{"compound": "a-InGaZnO4 at a low density of 5.53 g/cm³", "system": "O atom (bonded to 2 In, 1 Ga and 1 Zn; 2.50 Å from the defect) at an O vacancy holding two H (charge +2; as one H on metal and a hydroxyl; the missing O was bonded to 4 In; nearest metals In at 2.3 Å, In at 2.3 Å, In at 2.3 Å, In at 2.6 Å and Ga at 3.6 Å)", "method": "r2SCAN", "remark": "not checked against measurements; a learned potential made the glass; without the cell's charged background, about 0.2 eV higher per unit of positive charge; with the core hole its sign may differ", "initial-state O 1s binding-energy shift (relative to its element's mean in the defect-free film) [eV]": 0.59, "initial-state O 1s binding-energy shift (relative to the same atom without the defect) [eV]": 0.10}
{"compound": "amorphous In-Ga-Zn oxide (In:Ga:Zn = 1:3:2)", "system": "O atom (bonded to 1 In, 1 Ga and 2 Zn; 3.44 Å from the defect) at an O vacancy (charge 0; the missing O was bonded to 2 Ga and 1 Zn; nearest metals Ga at 1.6 Å, Ga at 1.7 Å, Zn at 1.8 Å, Ga at 3.7 Å and Zn at 3.9 Å)", "method": "r2SCAN", "remark": "not checked against measurements; a learned potential made the glass; with the core hole its sign may differ", "initial-state O 1s binding-energy shift (relative to its element's mean in the defect-free film) [eV]": -0.17, "initial-state O 1s binding-energy shift (relative to the same atom without the defect) [eV]": 0.07}
{"compound": "amorphous phase of In-Ga-Zn-O with 2:1:1 cation stoichiometry", "system": "O atom (bonded to 2 In and 1 Ga; 3.08 Å from the defect) at interstitial H (charge -1; as a hydroxyl; nearest metals Ga at 2.5 Å, Ga at 2.6 Å, In at 2.8 Å, Ga at 3.1 Å and Ga at 3.1 Å)", "method": "r2SCAN", "remark": "not checked against measurements; a learned potential made the glass; it may ionize in a larger cell; metals trap two of the electrons, and in HSE06 such forms are almost never as stable as charge +1; includes a lasting rearrangement of the glass; without the cell's charged background, about 0.2 eV higher per unit of positive charge; with the core hole its sign may differ", "initial-state O 1s binding-energy shift (relative to its element's mean in the defect-free film) [eV]": 0.51, "initial-state O 1s binding-energy shift (relative to the same atom without the defect) [eV]": 0.09}
{"compound": "amorphous phase of In-Ga-Zn-O with 1:1:2 cation stoichiometry", "system": "O atom (bonded to 1 In, 1 Ga and 2 Zn; 2.39 Å from the defect) at an O vacancy holding one H (charge -1; as H on metal; the missing O was bonded to 1 In, 1 Ga and 2 Zn; nearest metals In at 1.7 Å, In at 2.1 Å, Zn at 2.2 Å, Ga at 2.7 Å and Zn at 3.2 Å)", "method": "r2SCAN", "remark": "not checked against measurements; a learned potential made the glass; metals trap two of the electrons, and in HSE06 such forms are almost never as stable as charge +1; includes a lasting rearrangement of the glass; without the cell's charged background, about 0.2 eV higher per unit of positive charge; with the core hole its sign may differ", "initial-state O 1s binding-energy shift (relative to its element's mean in the defect-free film) [eV]": -0.23, "initial-state O 1s binding-energy shift (relative to the same atom without the defect) [eV]": 0.34}
{"compound": "a-In2O3", "system": "O atom (bonded to 4 In; 2.91 Å from the defect) at an O vacancy (charge +2; the missing O was bonded to 4 In; nearest metals In at 1.9 Å, In at 2.3 Å, In at 2.6 Å, In at 2.8 Å and In at 3.0 Å)", "method": "r2SCAN", "remark": "not checked against measurements; a learned potential made the glass; without the cell's charged background, about 0.2 eV higher per unit of positive charge; with the core hole its sign may differ", "initial-state O 1s binding-energy shift (relative to its element's mean in the defect-free film) [eV]": 0.48, "initial-state O 1s binding-energy shift (relative to the same atom without the defect) [eV]": 0.18}
{"compound": "amorphous phase of In-Ga-Zn-O with 2:1:2 cation stoichiometry", "system": "O atom (of a hydroxyl; neighbours Zn at 1.94 Å (which has 4 O), In at 2.06 Å (5 O); H at 0.979 Å; 0.98 Å from the defect) at interstitial H (charge +1; as a hydroxyl; nearest metals Zn at 2.5 Å, Zn at 2.5 Å, Zn at 2.5 Å, In at 2.6 Å and In at 2.7 Å)", "method": "r2SCAN", "remark": "not checked against measurements; a learned potential made the glass; the structure isn't a minimum in HSE06; without the cell's charged background, about 0.2 eV higher per unit of positive charge; with the core hole its sign may differ", "initial-state O 1s binding-energy shift (relative to its element's mean in the defect-free film) [eV]": 0.11, "initial-state O 1s binding-energy shift (relative to the same atom without the defect) [eV]": 0.15}
{"compound": "amorphous phase of In-Ga-Zn-O with 2:2:1 cation stoichiometry", "system": "O atom (bonded to 3 Ga; 2.74 Å from the defect) at interstitial H (charge +1; as a hydroxyl; nearest metals Ga at 2.5 Å, In at 2.7 Å, Ga at 2.8 Å, Zn at 2.8 Å and In at 2.9 Å)", "method": "r2SCAN", "remark": "not checked against measurements; a learned potential made the glass; without the cell's charged background, about 0.2 eV higher per unit of positive charge; with the core hole its sign may differ", "initial-state O 1s binding-energy shift (relative to its element's mean in the defect-free film) [eV]": -0.21, "initial-state O 1s binding-energy shift (relative to the same atom without the defect) [eV]": 0.00}
{"compound": "amorphous In-Zn oxide (In:Zn = 1:1)", "system": "O atom (bonded to 3 In and 1 Zn; to 2 In and 1 Zn without the defect; 3.67 Å from the defect) at an O vacancy holding two H (charge +2; as one H on metal and a hydroxyl; the missing O was bonded to 4 In; nearest metals In at 2.0 Å, In at 2.1 Å, In at 2.4 Å, In at 2.6 Å and In at 3.5 Å)", "method": "r2SCAN", "remark": "not checked against measurements; a learned potential made the glass; without the cell's charged background, about 0.2 eV higher per unit of positive charge; with the core hole its sign may differ", "initial-state O 1s binding-energy shift (relative to its element's mean in the defect-free film) [eV]": -0.14, "initial-state O 1s binding-energy shift (relative to the same atom without the defect) [eV]": 0.34}